Simulation summary

Q: What does ωB97M-V/SMD//B3LYP-D4 give for Ge-Ge bond cleavage in Ge(GeH3)(OH)F-GeH3 (a cluster model of germanium) by HF2⁻ in aqueous solution (3 additional explicit water molecules, 1 M etchant, associative mechanism) (remark: this method missed its lab check; the vibrations don't confirm a saddle)?
A: The relative electronic energy of TS1 (Ge–F formation and 2 H transfers, separated reactants taken as zero) is -26.1 kJ mol⁻¹.